YAlCO [R-3m] by HSE06 -> calculated minimum direct band gap 1.96 eV
dolomite CaMg(CO3)2 [R-3] by r2SCAN -> crystallographic density D_x 2.88 g cm⁻³, formation energy with respect to competing phases -6 meV/atom, cohesive energy E_c 5.93 eV per atom; vs experiment: density 2.8661 g/cm³ (dolomite, 299 K, X-ray)
Ba2O3Pd [#71] by r2SCAN -> enthalpy of formation -2.2 eV per atom
GaLaTe2 [#11] by a photovoltaic cell's simulation (drift-diffusion, with HSE06's gap and AMSET on r2SCAN's bands) -> η_PV (638 nm laser illumination) 44.71 %, fill factor under 638 nm laser illumination 84 %, short-circuit current per unit incident power under 638 nm laser illumination 493 mA/W, V_oc under 638 nm laser irradiation 1.08 V